Simulation summary

Crystal & Case & Functional & Remark & Result \\
\hline
F-43m AlSb(110) on Im-3 IrAs3(110) & - & r2SCAN+rVV10 & - & work of separation W_sep 1.69 J m-2; shortest interfacial contact distance 2.50 Å; interfacial dipole energy 0.24 eV \\
Nb(110) (Im-3m) contact to InGa3N4(010) (Cm) [wurtzite (11-20)] & - & r2SCAN+rVV10 with HSE06 band edges & this method failed a lab check: a barrier's change between two metals on one substrate & n-type barrier height 0.00 eV; p-type barrier height 2.18 eV \\
Yb on a Ga2AsSb(001) substrate & - & r2SCAN with HSE06 band edges & this method failed a lab check: a barrier's change between two contacts on one III–V crystal; this method failed a lab check: a barrier's change between two nitrides or other such compounds on Si or Ge & n-type barrier height -0.14 eV; p-type barrier height 0.55 eV \\
B substituting for Ge at the interface between GaAs and the Ge(001) substrate & 1.55·10¹⁴ at./cm² & r2SCAN & - & energy of the substitutional solute deep inside the Ge region, relative to the primary interface site 0.05 eV; relative energy (Ge site in the 7th atomic layer of Ge vs. main interface site) 0.05 eV; ΔE (substituting for Ge in Ge atomic layer 3, relative to the main interface site) 0.10 eV; energy at the substitutional site in the second Ge atomic layer relative to the main interface site 0.00 eV; relative energy E_rel on a lattice site in the 1st atomic plane of Ge (main interface site taken as zero) 0.08 eV \\
interface between crystalline PtRu and amorphous HfO2, with 7 interfacial O atoms per nm² & - & r2SCAN with HSE06 band edges & a learned potential made the glass; doubtful & p-type barrier height 1.841 eV \\
TbAs(100) (Fm-3m) grown on ThCl4(001) (I4_1/amd) & - & r2SCAN+rVV10 & this method failed a lab check: work of separation & work of separation W_sep 0.49 J m-2 \\
CuTe on a Si(111) substrate & - & r2SCAN & - & interfacial energy 0.62 J m-2 \\
GaN(11-20) (P6_3mc) grown on TiP2S6(100) (Fdd2) & - & r2SCAN+rVV10 & - & work of separation W_sep 0.48 J m-2; shortest interfacial contact distance 1.67 Å; interfacial dipole energy -0.17 eV \\
P41212 TeO2(101) on Fm-3m Pd(110) & - & r2SCAN+rVV10 & this method missed its lab check & film ε_∞,zz (z along the surface normal) 5.24 \\
ErSi on a Si(100) substrate, with B segregated at the interface & - & r2SCAN & - & interfacial energy 1.09 J m-2 \\
ZrSe2(0001) (P-3m1)/Ga2O3(0001) (R-3c) & - & r2SCAN+rVV10 with HSE06 band edges & - & valence band offset of ZrSe2 with respect to Ga2O3 1.39 eV; conduction band offset of ZrSe2 with respect to Ga2O3 -2.39 eV \\
Si→Al substitution at the CoSi2/Si(111) interface (type B) & 1.95·10¹⁴ at./cm² & HSE06 & an idealized interface; the same calculation in r2SCAN failed its lab check & n-type Schottky barrier height 0.73 eV; φ_B,p 0.43 eV \\